Calculations on the (001) surface of K₃Cl₂Br in Immm (13.8-Å-thick slab) with SevenNet-l3i5 (machine-learned potential) yield a surface energy of 0.26 J/m2.
With DFT (r2SCAN), we obtain for the (001) surface of pyrite-type OsS2 in Pa-3 (5.6 Å film) a surface energy of 1.48 J/m2.
With DFT (r2SCAN), we obtain for the (11-20) surface of Mg₂Sn₂As₃ in R3m (10.1-Å-thick slab) (remark: doubtful: it includes the strain energy of another functional's geometry) a surface energy of 0.41 J/m2.
With DFT (LDA), we obtain for the (110) surface of TiWGe₂Si₂ in F222 (4.1-Å-thick slab) (remark: doubtful: it includes the strain energy of another functional's geometry) a surface energy of 2.10 J/m2.